Simulation summary

DFT-PBEsol run on cubic Hf₂PdIr (Fm3̄m) finished: incompressibility = 196 GPa
SevenNet-0+D3(BJ) (machine-learned potential) run on cubic Sr₆SnGeNF (F4̄3m) finished: incompressibility = 33 GPa
DFT-PBEsol run on triclinic MgBeSn₂P₂As₂ (P1) finished: incompressibility = 63 GPa
DFT-HSE06 run on trigonal Sn₂GePb₅ (P3m1) finished: incompressibility = 35 GPa
DFT-HSE06 run on Ba2Sr3Pd (Immm) finished: incompressibility = 13 GPa
DFT-PBEsol run on YZrAl4 (F-43m) finished: incompressibility = 101 GPa
DFT-PBEsol run on orthorhombic Zr₂Ta₃Al (Cmmm) finished: incompressibility = 149 GPa
DFT-PBEsol run on rhombohedral GaAuBi₂ (R3m) finished: incompressibility = 46 GPa
DFT-HSE06 run on cubic MoW₃O₈ (Pm3̄m) finished: incompressibility = 320 GPa
DFT-PBEsol run on rhombohedral KAg₂Cu₃P₂ (R3̄m) finished: incompressibility = 33 GPa
DFT-r2SCAN run on TaAu (Pmmn) finished: incompressibility = 209 GPa
EAM (force field) run on trigonal WTa₂Mo₆ (P3̄1m) finished: incompressibility = 265 GPa
DFT-PBEsol run on cubic ScPtAs (F4̄3m) finished: incompressibility = 131 GPa
rVV10 run on trigonal SnZr₃SSe₇ (P3m1) finished: incompressibility = 35 GPa
DFT-r2SCAN run on rhombohedral CaGa₂As₂ (R3̄m) finished: incompressibility = 63 GPa
DFT-PBEsol run on orthorhombic MoPt₅ (Cmmm) finished: incompressibility = 289 GPa